First-principles data

At the r²SCAN shifted to the HSE06 gap level, Ag2SbBS4 (space group Pmn21) shows a long-wavelength index of refraction of 2.89, a clamped-ion dielectric permittivity ε(∞) of 8.37, a n(589 nm) of 3.44, a long-wavelength birefringence of 0.579, a double refraction for 589 nm light of 1.260 and a direct absorption onset at α = 1 μm⁻¹ of 2.12 eV.
According to r²SCAN shifted to the HSE06 gap, rhombohedral Ca2Ti7O16 (calcium titanium oxide) (space group R-3, No. 148) has a long-wavelength index of refraction of 2.33, a clamped-ion dielectric permittivity ε(∞) of 5.42, a n(589 nm) of 2.41, a long-wavelength birefringence of 0.082, a double refraction for 589 nm light of 0.096 and a constringence of 21.
According to r²SCAN+rVV10 shifted to the HSE06 gap, cubic Fr2TlBiI6 (francium thallium bismuth iodide) (space group Fm-3m, No. 225) has a long-wavelength index of refraction of 2.45, a clamped-ion dielectric permittivity ε(∞) of 6.01, a n(589 nm) of 3.04, a direct absorption onset at α = 1 μm⁻¹ of 1.53 eV, a theoretical excess of the optical onset over the energy gap of 0.03 eV and a direct absorption onset at α = 10 μm⁻¹ of 2.23 eV.
At the r²SCAN shifted to the HSE06 gap with spin–orbit coupling level, Cs2RbBi2Br9 (space group P321) shows a long-wavelength index of refraction of 2.11, a clamped-ion dielectric permittivity ε(∞) of 4.44, a n(589 nm) of 2.33, a long-wavelength birefringence of 0.003, a double refraction for 589 nm light of 0.009 and a direct absorption onset at α = 1 μm⁻¹ of 2.52 eV.
At the r²SCAN+rVV10 shifted to the HSE06 gap level, monoclinic RhSeF (space group C2/m, No. 12) shows a long-wavelength index of refraction of 2.89, a clamped-ion dielectric permittivity ε(∞) of 8.34, a n(589 nm) of 3.38, a long-wavelength birefringence of 0.613, a double refraction for 589 nm light of 0.965 and a direct absorption onset at α = 1 μm⁻¹ of 2.06 eV.
At the r²SCAN shifted to the HSE06 gap level, triclinic PbBi6O20P4 (space group P-1, No. 2) shows a long-wavelength index of refraction of 2.05, a clamped-ion dielectric permittivity ε(∞) of 4.20, a n(589 nm) of 2.10, a long-wavelength birefringence of 0.047, a double refraction for 589 nm light of 0.053 and a constringence of 31.
At the r²SCAN shifted to the HSE06 gap level, hexagonal AgTlSO4 (space group P63, No. 173) shows a long-wavelength index of refraction of 1.77, a clamped-ion dielectric permittivity ε(∞) of 3.15, a n(589 nm) of 1.80, a long-wavelength birefringence of 0.003, a double refraction for 589 nm light of 0.004 and a constringence of 40.
At the r²SCAN+rVV10 shifted to the HSE06 gap level, cubic PaCs2At6 (space group Fm-3m, No. 225) shows a long-wavelength index of refraction of 1.96, a clamped-ion dielectric permittivity ε(∞) of 3.85, a n(589 nm) of 2.02, a constringence of 24, a direct absorption onset at α = 1 μm⁻¹ of 4.16 eV and a theoretical excess of the optical onset over the energy gap of 1.01 eV.
According to r²SCAN shifted to the HSE06 gap, monoclinic K3CrPu2S6 (potassium chromium plutonium sulfide) (space group C2/m, No. 12) has a long-wavelength index of refraction of 2.37, a clamped-ion dielectric permittivity ε(∞) of 5.63, a n(589 nm) of 2.80, a long-wavelength birefringence of 0.391, a double refraction for 589 nm light of 1.374 and a direct absorption onset at α = 1 μm⁻¹ of 1.72 eV.
At the r²SCAN+rVV10 shifted to the HSE06 gap level, monoclinic C16H9ClF3N3O2 (space group Pc, No. 7) shows a long-wavelength index of refraction of 1.77, a clamped-ion dielectric permittivity ε(∞) of 3.13, a n(589 nm) of 1.82, a long-wavelength birefringence of 0.154, a double refraction for 589 nm light of 0.175 and a constringence of 19.
At the r²SCAN+rVV10 shifted to the HSE06 gap level, orthorhombic GeSF2 (space group Pnna, No. 52) shows a long-wavelength index of refraction of 1.80, a clamped-ion dielectric permittivity ε(∞) of 3.23, a n(589 nm) of 1.83, a long-wavelength birefringence of 0.138, a double refraction for 589 nm light of 0.157 and a constringence of 29.
According to r²SCAN shifted to the HSE06 gap, rhombohedral CaLa2SnO6 (calcium lanthanum tin oxide) (space group R-3, No. 148) has a long-wavelength index of refraction of 1.97, a clamped-ion dielectric permittivity ε(∞) of 3.89, a n(589 nm) of 2.01, a long-wavelength birefringence of 0.068, a double refraction for 589 nm light of 0.071 and a constringence of 41.
At the r²SCAN+rVV10 shifted to the HSE06 gap level, monoclinic Sr2LaInTe4 (strontium lanthanum indium telluride) (space group P2/m, No. 10) shows a long-wavelength index of refraction of 2.79, a clamped-ion dielectric permittivity ε(∞) of 7.77, a n(589 nm) of 3.34, a long-wavelength birefringence of 0.157, a double refraction for 589 nm light of 0.616 and a direct absorption onset at α = 1 μm⁻¹ of 1.85 eV.
At the r²SCAN shifted to the HSE06 gap level, orthorhombic MnIn2PuO8 (manganese indium plutonium oxide) (space group Cmmm, No. 65) shows a long-wavelength index of refraction of 2.46, a clamped-ion dielectric permittivity ε(∞) of 6.04, a n(589 nm) of 2.78, a long-wavelength birefringence of 0.466, a double refraction for 589 nm light of 0.613 and a direct absorption onset at α = 1 μm⁻¹ of 2.20 eV.
According to r²SCAN shifted to the HSE06 gap, trigonal CsRhS2O8 (space group P-3, No. 147) has a long-wavelength index of refraction of 1.76, a clamped-ion dielectric permittivity ε(∞) of 3.08, a n(589 nm) of 1.79, a long-wavelength birefringence of 0.006, a double refraction for 589 nm light of 0.010 and a constringence of 29.
According to r²SCAN+rVV10 shifted to the HSE06 gap, tetragonal BAsSe4 (space group I-4, No. 82) has a long-wavelength index of refraction of 2.90, a clamped-ion dielectric permittivity ε(∞) of 8.42, a n(589 nm) of 3.57, a long-wavelength birefringence of 0.114, a double refraction for 589 nm light of 0.032 and a direct absorption onset at α = 1 μm⁻¹ of 2.01 eV.